[r²SCAN molecular dynamics] GaN(10-10) with one OH on each top Ga and one H on each top N, recoil ejection of NH from the surface, NH launched as a whole with 8.318 eV along the outward normal, its N having 3 bonds to surface Ga and lying 2.22 Å below the outermost atom, 0.99 nm² surface cell, T = 0 K, single trajectory: magnetic moment summed over the atomic spheres of the NH at 108.05 fs = 1.25 μ_B, magnetic moment summed over the atomic spheres of the NH at 131.03 fs = 1.25 μ_B, magnetic moment summed over the atomic spheres of the NH at 149.52 fs = 1.27 μ_B, magnetic moment summed over the atomic spheres of the NH at 168.84 fs = 1.27 μ_B, magnetic moment summed over the atomic spheres of the NH at 187.89 fs = 1.26 μ_B